Computed values

Compound	Space group	System	Method	Result	measured
intermetallic Mg32MnPt16Sn15	Fmm2	-	DFT (PBEsol)	density 7.73 g/cm³; formation energy ΔEcp relative to the most competing phases 28 meV/atom; total DOS at the Fermi energy 0.19 per eV per atom	-
HfSe4Te	Cmc21	-	r²SCAN+D4	density 6.12 g/cm³; formation energy ΔEcp relative to the most competing phases 22 meV/atom	-
Ca2PF	R-3m	-	DFT (r2SCAN)	density 2.59 g/cm³; formation energy ΔEcp relative to the most competing phases 214 meV/atom; cohesive energy Ec 4.32 eV atom⁻¹	-
molybdenum nickel phosphide Mo2NiP	C2/m	-	DFT (r2SCAN)	density 8.97 g/cm³; formation energy ΔEcp relative to the most competing phases 19 meV/atom; cohesive energy Ec 5.24 eV atom⁻¹; total DOS at the Fermi energy 0.61 per eV per atom	-
titanium vanadium carbide TiVC	I-42d	-	DFT (PBEsol)	density 5.21 g/cm³; formation energy ΔEcp relative to the most competing phases 53 meV/atom; total DOS at the Fermi energy 0.47 per eV per atom	-
Co32Ge8Si24B	Cm	no spin	DFT (r2SCAN)	density 6.91 g/cm³; cohesive energy Ec 4.90 eV atom⁻¹; total DOS at the Fermi energy 0.465 per eV per atom	-
Zn8CrTi7N16	P1	-	DFT (r2SCAN)	density 4.95 g/cm³; formation energy ΔEcp relative to the most competing phases 16 meV/atom; cohesive energy Ec 4.87 eV atom⁻¹	-
Na2TeO4	Pbcn	-	DFT (r2SCAN)	density 4.37 g/cm³; cohesive energy Ec 3.82 eV atom⁻¹	density 4.28 g/cm³ (orthorhombic, measured density)
Li2BaSnS4	I-42m	-	DFT (r2SCAN)	density 3.45 g/cm³; formation energy ΔEcp relative to the most competing phases -38 meV/atom; cohesive energy Ec 3.99 eV atom⁻¹	density 3.52 g/cm³ (tetragonal, calculated from X-ray cell)
intermetallic Sc4RhCu3	Pmmm	-	DFT (r2SCAN)	density 5.83 g/cm³; formation energy ΔEcp relative to the most competing phases 8 meV/atom; cohesive energy Ec 4.62 eV atom⁻¹; total DOS at the Fermi energy 0.69 per eV per atom	-
B2 ZrRu	Pm-3m	-	DFT (r2SCAN)	density 9.22 g/cm³; formation energy ΔEcp relative to the most competing phases -218 meV/atom; cohesive energy Ec 6.71 eV atom⁻¹; total DOS at the Fermi energy 0.23 per eV per atom	-
barium titanium oxide Ba4Ti3O10	Fmm2	-	DFT (r2SCAN)	density 5.95 g/cm³; formation energy ΔEcp relative to the most competing phases 4 meV/atom; cohesive energy Ec 6.32 eV atom⁻¹	-
Mg2Nb5O9	P4/mmm	-	DFT (r2SCAN)	density 5.45 g/cm³; formation energy ΔEcp relative to the most competing phases 396 meV/atom; cohesive energy Ec 6.11 eV atom⁻¹; total DOS at the Fermi energy 0.32 per eV per atom	-
In4P3Sb	Amm2	-	r²SCAN+rVV10	density 5.06 g/cm³; formation energy ΔEcp relative to the most competing phases 47 meV/atom; cohesive energy Ec 3.27 eV atom⁻¹	-
calcium chromium fluoride CaCrF6	R-3	-	r²SCAN+U	density 2.99 g/cm³; formation energy ΔEcp relative to the most competing phases -20 meV/atom	-
barium silver tin sulfide BaAg2SnS4	I222	-	r²SCAN+rVV10	density 5.03 g/cm³; formation energy ΔEcp relative to the most competing phases -31 meV/atom; cohesive energy Ec 3.96 eV atom⁻¹	density 4.994 g/cm³ (orthorhombic, directly measured density)
TlPrTe2	R-3m	-	r²SCANh	density 6.68 g/cm³; formation energy ΔEcp relative to the most competing phases -50 meV/atom	density 6.76 g/cm³ (α-NaFeO2 type, X-ray density)
silver cadmium indium sulfide AgCdInS3	Cm	-	DFT (r2SCAN)	density 4.79 g/cm³; formation energy ΔEcp relative to the most competing phases 16 meV/atom; cohesive energy Ec 3.17 eV atom⁻¹	-
Ta2MoOs	Fm-3m	-	DFT (r2SCAN)	density 16.60 g/cm³; formation energy ΔEcp relative to the most competing phases -85 meV/atom; cohesive energy Ec 7.87 eV atom⁻¹; total DOS at the Fermi energy 0.25 per eV per atom	-
nickel iridium oxide NiIr2O6	P321	-	DFT (r2SCAN)	density 10.00 g/cm³; formation energy ΔEcp relative to the most competing phases 61 meV/atom; cohesive energy Ec 4.92 eV atom⁻¹; total DOS at the Fermi energy 0.43 per eV per atom	-
intermetallic TaMn2	P63/mmc	-	DFT (PBEsol)	density 12.67 g/cm³; formation energy ΔEcp relative to the most competing phases -64 meV/atom; total DOS at the Fermi energy 1.34 per eV per atom	-
Ga2GeMgN4	I-42m	-	DFT-LDA	density 5.41 g/cm³; formation energy ΔEcp relative to the most competing phases 22 meV/atom	-
nickel tin telluride Ni6SnTe2	I4mm	-	DFT (r2SCAN)	density 8.86 g/cm³; formation energy ΔEcp relative to the most competing phases 38 meV/atom; cohesive energy Ec 4.11 eV atom⁻¹; total DOS at the Fermi energy 0.56 per eV per atom	-
InSbSe	Pnma	-	r²SCAN+rVV10	density 5.92 g/cm³; formation energy ΔEcp relative to the most competing phases -20 meV/atom; cohesive energy Ec 3.17 eV atom⁻¹	-